DFT results

| formula | case | functional | remark | O-Zn bond distance [Å] | O-Ga bond distance [Å] | interatomic distance of the O-Si bond (substrate to adsorbate) [Å] |
|---|---|---|---|---|---|---|
| amorphous InGaZnO4 with 6.9 OH per nm² | surface O atom (bonded to Zn and Ga, and to Si of the adsorbate; 0.5 Å below the adsorbate-free surface's top heavy atom) beside reacted SiH2Cl2 (split into ClH2Si (on O) and Cl (on Ga)), coverage 0.86 per nm² | r2SCAN+rVV10 | one small patch, and a learned potential made the glass; the surface is metastable, as it has a lower form; other products may be lower | 1.94 | 2.01 | 1.63 |